DFT results

| Crystal | Space group | Functional | Volume [Å³ per atom] |
|---|---|---|---|
| ScTiGa₂ | P4/mmm, no. 123 | DFT-r2SCAN | 17 |
| KNaPaBr₆ | P3̄1c, no. 163 | r2SCAN+rVV10 | 36 |
| Ag₂ZrF₇ | C2/c, no. 15 | DFT-r2SCAN | 12 |
| CaMg₃Ir | P2₁/m, no. 11 | DFT-r2SCAN | 23 |
| ErYMgS4 | Imma | DFT-r2SCAN | 24 |
| vanadium aluminium carbide (V₂AlC) | R3̄m, no. 166 | DFT-r2SCAN | 12 |
| Y₈ZnAs₃Te₄ | R3̄m, no. 166 | r2SCAN+rVV10 | 27 |
| Ba₁₂Au₆In | Im3̄, no. 204 | DFT-r2SCAN | 41 |